First-principles data

tetragonal MgAg₆Sn in #123 by r²SCAN → plasma frequency 7.19 eV, Fermi-surface rms average of v_F 11.1 ×10⁵ m/s, bulk resistivity × electron mean free path 11.0 ×10⁻¹⁶ Ω m², lowest plasma frequency ω_p 7.04 eV, largest principal value of ω_p 7.47 eV, best-axis ρλ 10.3 ×10⁻¹⁶ Ω m²
tetragonal SrCu₂GaSe₄ in #121 by r²SCAN → plasma frequency 1.95 eV, Fermi-surface rms average of v_F 2.53 ×10⁵ m/s, bulk resistivity × electron mean free path 37.2 ×10⁻¹⁶ Ω m², lowest plasma frequency ω_p 1.49 eV, largest principal value of ω_p 2.15 eV, best-axis ρλ 31.2 ×10⁻¹⁶ Ω m²
tetragonal Y₄Ru₃Ag in #123 by r²SCAN → plasma frequency 4.27 eV, Fermi-surface rms average of v_F 5.65 ×10⁵ m/s, bulk resistivity × electron mean free path 16.5 ×10⁻¹⁶ Ω m², lowest plasma frequency ω_p 4.11 eV, largest principal value of ω_p 4.57 eV, best-axis ρλ 15.7 ×10⁻¹⁶ Ω m²
orthorhombic Y₃Cu₃Ga₈ in #71 by r²SCAN → plasma frequency 2.96 eV, Fermi-surface rms average of v_F 4.40 ×10⁵ m/s, bulk resistivity × electron mean free path 29.1 ×10⁻¹⁶ Ω m², lowest plasma frequency ω_p 2.75 eV, largest principal value of ω_p 3.22 eV, best-axis ρλ 26.4 ×10⁻¹⁶ Ω m²
ZnPt2Se3 in P-3m1 by r²SCAN → plasma frequency 1.70 eV, Fermi-surface rms average of v_F 4.78 ×10⁵ m/s, bulk resistivity × electron mean free path 90.6 ×10⁻¹⁶ Ω m², lowest plasma frequency ω_p 1.27 eV, largest principal value of ω_p 1.88 eV, best-axis ρλ 76.3 ×10⁻¹⁶ Ω m²
tetragonal Ca₅Au₂Sb in #140 by r²SCAN → plasma frequency 2.10 eV, Fermi-surface rms average of v_F 3.24 ×10⁵ m/s, bulk resistivity × electron mean free path 38.4 ×10⁻¹⁶ Ω m², lowest plasma frequency ω_p 2.09 eV, largest principal value of ω_p 2.11 eV, best-axis ρλ 38.2 ×10⁻¹⁶ Ω m²
Fe3Ni2 in R-3m by r²SCAN → plasma frequency 6.64 eV, Fermi-surface rms average of v_F 4.31 ×10⁵ m/s, bulk resistivity × electron mean free path 6.80 ×10⁻¹⁶ Ω m², lowest plasma frequency ω_p 5.89 eV, largest principal value of ω_p 6.99 eV, best-axis ρλ 5.77 ×10⁻¹⁶ Ω m²
cubic Ti₆Al₂C in #225 by r²SCAN → plasma frequency 1.97 eV, Fermi-surface rms average of v_F 1.36 ×10⁵ m/s, bulk resistivity × electron mean free path 20.0 ×10⁻¹⁶ Ω m², current spin polarisation P -2 %
Ca2RhPtSn4 in Amm2 by r²SCAN → plasma frequency 4.32 eV, Fermi-surface rms average of v_F 6.70 ×10⁵ m/s, bulk resistivity × electron mean free path 18.6 ×10⁻¹⁶ Ω m², lowest plasma frequency ω_p 3.93 eV, largest principal value of ω_p 4.65 eV, best-axis ρλ 15.3 ×10⁻¹⁶ Ω m²
tetragonal Zr₂Ni₉Zn in #123 by r²SCAN → plasma frequency 2.71 eV, Fermi-surface rms average of v_F 2.92 ×10⁵ m/s, bulk resistivity × electron mean free path 23.4 ×10⁻¹⁶ Ω m², lowest plasma frequency ω_p 2.31 eV, largest principal value of ω_p 2.89 eV, best-axis ρλ 19.9 ×10⁻¹⁶ Ω m²
tetragonal Sc₄Ru₃Rh in #139 by r²SCAN → plasma frequency 6.45 eV, Fermi-surface rms average of v_F 6.98 ×10⁵ m/s, bulk resistivity × electron mean free path 8.60 ×10⁻¹⁶ Ω m², lowest plasma frequency ω_p 6.21 eV, largest principal value of ω_p 6.57 eV, best-axis ρλ 8.32 ×10⁻¹⁶ Ω m²
monoclinic La₃Zn₂Ge₄ in #12 by r²SCAN → plasma frequency 3.10 eV, Fermi-surface rms average of v_F 4.81 ×10⁵ m/s, bulk resistivity × electron mean free path 25.9 ×10⁻¹⁶ Ω m², lowest plasma frequency ω_p 2.52 eV, largest principal value of ω_p 3.39 eV, best-axis ρλ 22.5 ×10⁻¹⁶ Ω m²